At the r2SCAN level, monoclinic RhAl4 [No. 15] shows a states at the Fermi level of 0.22 per eV per atom.

According to r²SCAN shifted to the HSE06 gap, tetragonal RbK2PdF5 [No. 127] has a refractive index at 589 nm (across c) of 1.52 and a refractive index at 589 nm (along c) of 1.54.